DFT results

V_Ga near the interface of SiO₂ with the (1-100) face of GaN, 0.6 Å into the GaN from interface 2, at a site bonded to 3 N + 1 O | HSE06 (remark: one site in one model) | net spin moment (charge state -2) 1 μB | shortest distance across the vacancy, O-N (charge state -2) 2.94 Å | largest Hirshfeld spin of one atom, on N (charge state -2) 0.77 μB
V_Ga near the interface of Al₂SiO₅ with the (0001) face of GaN, 6.1 Å into the GaN from interface 1, the Ga face, (0001), of GaN against Al2SiO5, at a site bonded to 4 N | HSE06 (remark: one site in one model; a broken-symmetry spin state) | net spin moment (charge state +1) 0.00 μB | shortest distance across the vacancy, N-N (charge state +1) 3.61 Å | largest Hirshfeld spin of one atom, on N (charge state +1) -0.76 μB
In vacancy near the Al₂O₃/InP(001) interface with In termination, 6.5 Å into the InP from interface 1, the upper cation-terminated (001) face of InP against Al2O3, at a site bonded to 4 P | HSE06 (remark: one site in one model) | net spin moment (charge state -3) 0.00 μB | shortest distance across the vacancy, P-P (charge state -3) 3.59 Å
H_i near the interface of nitrided SiO₂ with polar-face 4H-SiC, 4.7 Å into the 4H-SiC from interface 2, the C face, (000-1), of 4H-SiC against nitrided SiO2, bonded to 1 C at charge +1, bonded to 4 Si at charge -1 | HSE06 (remark: one site in one model; its depth differs with its charge) | net spin moment (charge state -1) 0.00 μB | length of the H atom's shortest bond, to Si (charge state -1) 1.792 Å | intrinsic atomic orbital (IAO) charge of the H atom (charge state -1) -0.31 e
an As vacancy near the interface of pseudomorphic In0.5Al0.5As on In0.5Ga0.5As(001), 6.6 Å into the In0.5Ga0.5As from interface 1, at a site bonded to 2 Ga + 2 In | HSE06 (remark: one site in one model) | net spin moment (charge state +3) 0.00 μB | shortest distance across the vacancy, In-In (charge state +3) 4.97 Å
O vacancy near the interface between amorphous Al₂O₃ and bixbyite In₂O₃(001), Al₂O₃ on top, 0.0 Å into the amorphous Al2O3 from interface 2, at a site bonded to 2 Al + 2 In | HSE06 (remark: one site in one model) | net spin moment (charge state +2) 0.00 μB | shortest distance across the vacancy, Al-In (charge state +2) 4.32 Å
oxygen vacancy (V_O) close to the interface between amorphous La₂O₃ and amorphous HfO₂, 1.2 Å into the amorphous La2O3 from interface 1, at a site bonded to 1 Hf + 3 La | HSE06 (remark: one site in one model) | net spin moment (charge state +1) 1 μB | shortest distance across the vacancy, La-La (charge state +1) 3.46 Å | largest Hirshfeld spin of one atom, on Hf (charge state +1) 0.30 μB
near-interface V_O–N defect in an a-HfO₂/ML WS₂ stack, 1.1 Å into the amorphous HfO2 from interface 1 | HSE06+D3(BJ) (remark: one site in one model; the defect moves or rebonds away from this site) | net spin moment (charge state +2) 1 μB | length of the N atom's shortest bond, to O (charge state +2) 1.373 Å | intrinsic atomic orbital (IAO) charge of the N atom (charge state +2) -0.35 e | largest Hirshfeld spin of one atom, on N (charge state +2) 0.61 μB
V_O + 2 H near the a-HfO₂/a-SiO₂ interface, 1.2 Å into the amorphous HfO2 from interface 1 | HSE06 (remark: one site in one model) | net spin moment (charge state 0) 0.00 μB
a Ge dangling bond (backed by three O) with added OH near the interface of GeO2 on Ge(001), 3.6 Å into the amorphous GeO2 from interface 2 | HSE06 (remark: one site in one model) | net spin moment (charge state 0) 0.00 μB
oxygen interstitial close to the amorphous HfO₂/amorphous InGaZnO₄ interface, 0.8 Å into the amorphous InGaZnO4 from interface 2, bonded to 1 Hf + 1 In + 1 O at charge +1, bonded to 1 Ga + 2 Hf at charge -2 | HSE06 (remark: one site in one model) | net spin moment (charge state +1) 1 μB | length of the O atom's shortest bond, to O (charge state +1) 1.291 Å | intrinsic atomic orbital (IAO) charge of the O atom (charge state +1) -0.19 e | largest Hirshfeld spin of one atom, on O (charge state +1) 0.46 μB
N on Si's site with added H near the interface of Si4O5N2 on Si(001), 7.3 Å into the Si from interface 1 | HSE06 (remark: one site in one model) | net spin moment (charge state +2) 0.00 μB
single H atom on free-standing graphene with a divacancy whose 4 edge carbons are substituted by N, where it lands | RPBE-D3(0) on r2SCAN+rVV10 geometries | net spin moment 0.92 μB
Pt on Si's site with added H near the interface of SiO2 on Si(001) (model 3), 3.4 Å into the Si from interface 1 | HSE06 (remark: one site in one model; the passivant doesn't stay bonded at the defect) | net spin moment (charge state 0) 1 μB | largest Hirshfeld spin of one atom, on Pt (charge state 0) 0.20 μB
near-interfacial silicon vacancy in a SiO₂/Si₀.₇₅Ge₀.₂₅ heterostructure ((001) orientation, Si₀.₇₅Ge₀.₂₅ strained in plane to match silicon), 0.9 Å into the Si0.75Ge0.25 from interface 1, at a site bonded to 2 O + 2 Si | HSE06 (remark: one site in one model; its rebonding leaves an atom further out short of a bond) | net spin moment (charge state -2) 0.00 μB | shortest distance across the vacancy, O-Si (charge state -2) 1.67 Å
Si substituting for C close to the interface between Al₂O₃ and 4H-SiC(0001), 3.2 Å into the 4H-SiC from interface 2, the C face, (000-1), of 4H-SiC against Al2O3, at a site bonded to 4 Si | HSE06 (remark: one site in one model) | net spin moment (charge state -1) 1 μB | length of the Si atom's shortest bond, to C (charge state -1) 1.920 Å | intrinsic atomic orbital (IAO) charge of the Si atom (charge state -1) 0.06 e | largest Hirshfeld spin of one atom, on Si (charge state -1) 0.35 μB